AgCuGa2Se4 [I-4], (101)-oriented surface, top layer Se, then Ga, from the bulk band edges by HSE06 hybrid DFT → ionization potential 5.88 eV
Hf3ZrO8 [I-42m], (001) surface, ending in 2 O over HfZr, from the bulk band edges by r2SCAN meta-GGA → ionization potential 8.26 eV
baylissite (K2Mg(CO3)2·4H2O), (10-2)-oriented surface, top layer H, then K, from the bulk band edges by r²SCAN+rVV10 → ionization potential 5.32 eV
Cu2CdGeTeSe3 [Cm], (20-1)-oriented surface, top layer Se, then 2 Cu, from the bulk band edges by r²SCAN+rVV10 → ionization potential 5.46 eV
SbO(SO4) [P-1], (010) surface, ending in O over S and O, from the bulk band edges by HSE06 hybrid DFT → ionization potential 8.60 eV
red mercuric iodide, (114)-oriented surface, top layer a half-occupied layer of I, then a half-occupied layer of Hg, a half-occupied layer of I and I, from the bulk band edges by r²SCAN+rVV10 → ionization potential 6.37 eV
AgBS2 [I-42d], (103)-oriented surface, top layer S, then B, from the bulk band edges by HSE06 hybrid DFT → ionization potential 6.67 eV
SrCaCrF7 [Pnma], (010)-oriented surface, top layer F, then F and SrCaCrF3, from the bulk band edges by r²SCAN+U → ionization potential 7.30 eV
rubidium metavanadate (RbVO3) [Pbcm], (010)-oriented surface, top layer O, then Rb, from the bulk band edges by r2SCAN meta-GGA → ionization potential 6.71 eV
lanthanum iron borate (LaFe3(BO3)4) [R32], (11-23)-oriented surface, top layer O, then 2 O and LaO, from the bulk band edges by HSE06 hybrid DFT → ionization potential 7.47 eV
ordered Ga1.75Al0.25O3 [P-1], (001)-oriented surface, top layer O, then 2 Ga, O and 2 O, from the bulk band edges by HSE06 hybrid DFT → ionization potential 8.17 eV
Ca2TiO4 [I4/mmm], (103)-oriented surface, top layer a half-occupied layer of O, then Ca, from the bulk band edges by HSE06 hybrid DFT → ionization potential 7.10 eV
lead titanate (PbTiO3) [P21/m], (100)-oriented surface, top layer Pb, then O, from the bulk band edges by r2SCAN meta-GGA → ionization potential 5.29 eV [measured: PbTiO3 (P4mm): ionisation energy = 6.9 eV (valence band maximum relative to vacuum)]
Sr3Ta2O8 [C2/c], (11-1) surface, ending in Sr (out of SrO) over O (out of SrO) and O, from the bulk band edges by r2SCAN meta-GGA → ionization potential 4.93 eV
SrHfO3 [Pnma], (010) surface, ending in SrO over O, from the bulk band edges by r2SCAN meta-GGA → ionization potential 4.37 eV
Zn2InPN4 [Pmn21], (110) surface, ending in In over N, from the bulk band edges by HSE06 hybrid DFT → ionization potential 5.33 eV
ZrAuIn [F-43m], (311)-oriented surface, top layer In, then Zr, from the bulk band edges by HSE06 hybrid DFT → ionization potential 4.47 eV
Ba2CoF6 [I4/mmm], (001)-oriented surface, top layer CoF2, then F, from the bulk band edges by r²SCAN+U → ionization potential 5.28 eV
BaV3O8 [P-1], (102)-oriented surface, top layer a half-occupied layer of O, then O, from the bulk band edges by r²SCAN+U → ionization potential 6.31 eV
Cu2MgGeTe4 [I-42m], (110)-oriented surface, top layer MgGeTe2, then Te, from the bulk band edges by HSE06 hybrid DFT → ionization potential 5.46 eV
Zn3BeO4 [Pmn21], (110) surface, ending in BeO over ZnO, from the bulk band edges by HSE06 hybrid DFT → ionization potential 7.41 eV
Ba2Bi2O2S3 [C2/m], (010)-oriented surface, top layer Ba2Bi2O2S3, then Ba2Bi2O2S3, from the bulk band edges by r²SCAN+rVV10 → ionization potential 4.42 eV
strontium cobalt tungstate (Sr2CoWO6) [P-1], (001)-oriented surface, top layer a half-occupied layer of Co, then O, from the bulk band edges by r²SCAN+U → ionization potential 4.44 eV
SrEr2O4 [Pnma], (001)-oriented surface, top layer O, then O and Sr, from the bulk band edges by HSE06 hybrid DFT (remark: 4f levels left out) → ionization potential 6.30 eV
Ba7B4S13 [C2/c], (110)-oriented surface, top layer a half-occupied layer of Ba2S2, then S, from the bulk band edges by HSE06 hybrid DFT → ionization potential 6.16 eV
Ca2BN2H [Pnma], (100) surface, ending in Ca over H, from the bulk band edges by r2SCAN meta-GGA → ionization potential 3.58 eV
La2BiCuS5 [Pnma], (101) surface, ending in half a plane of S over S, from the bulk band edges by HSE06 hybrid DFT → ionization potential 6.24 eV
ordered CuGaSe0.5S1.5 [C2], (001)-oriented surface, top layer S, then Ga, from the bulk band edges by HSE06 hybrid DFT → ionization potential 6.01 eV
Sr3AsN [Pnma], (121)-oriented surface, top layer 4 Sr, then Sr, from the bulk band edges by r²SCAN+rVV10 (remark: The ionisation energy lies outside the usual range, so it may be wrong) → ionization potential 1.76 eV
monoclinic Sr2CaWO6, (001)-oriented surface, top layer O, then 2 Sr, from the bulk band edges by r2SCAN meta-GGA → ionization potential 4.83 eV
ordered CdTe0.25Se0.75 [Pmm2], (001)-oriented surface, top layer a half-occupied layer of Cd, then 2 Se, from the bulk band edges by r²SCAN+rVV10 → ionization potential 5.45 eV
SrGa2O4 [Ama2], (010) surface, ending in Sr2O2 over Ga2O2, from the bulk band edges by HSE06 hybrid DFT → ionization potential 6.45 eV